Computed values

Calculations on Zn₂OS (#122) with PBEsol yield a hole effective mass (harmonic mean over directions) of 0.419 mₑ.
With LDA, we obtain for Pb2ZrO2Se2 (I4/mmm) a hole effective mass (harmonic mean over directions) of 0.259 mₑ, a polycrystalline shear modulus in the Voigt-Reuss-Hill approximation of 50.51 GPa, an E_Hill of 129.6 GPa, an elastic stiffness constant C11 of 228.7 GPa and an elastic stiffness constant C12 of 98.28 GPa.
With LAK, we obtain for Pb₃In₄O₉ (#155) a hole effective mass (harmonic mean over directions) of 1.708 mₑ.
Calculations on C₆Br₆ (#14) (biaxially strained by -1.5% in the (100) plane) with r2SCAN+D3(BJ)-ATM+SOC yield a hole effective mass (harmonic mean over directions) of 2.260 mₑ.
With rev-vdW-DF2, we obtain for InGa7Se7S (P3m1) (+1% biaxial strain in the (0001) plane) a hole effective mass (harmonic mean over directions) of 0.162 mₑ, a strain energy of 1.432 meV atom⁻¹ and an average in-plane normal stress (+ tensile, − compressive) of 0.994 GPa.
Calculations on ZrPt₂S₂Se₄ (#8) with TASK yield a hole effective mass (harmonic mean over directions) of 1.272 mₑ.
Calculations on Nb₂MoO₈ (#35) (cell parameters taken from V₂MoO₈) with r2SCAN (remark: doubtful) yield a hole effective mass (harmonic mean over directions) of 2.214 mₑ.
Calculations on La2ZrN2Se2 (I4/mmm) with PBEsol yield a hole effective mass (harmonic mean over directions) of 0.301 mₑ, a polycrystalline shear modulus in the Voigt-Reuss-Hill approximation of 63.67 GPa, an E_Hill of 159.9 GPa, an elastic stiffness constant C11 of 250.1 GPa and an elastic stiffness constant C12 of 98.23 GPa.